Task: estimate the PBE0 result for Cs₄CdFeF₈ (space group Cmmm) (remark: doubtful: it includes the strain energy of another functional's geometry).
Answer: energy of mixing from Cs2CdF4 and Cs2FeF4 in the I4/mmm structure -1.771 meV/atom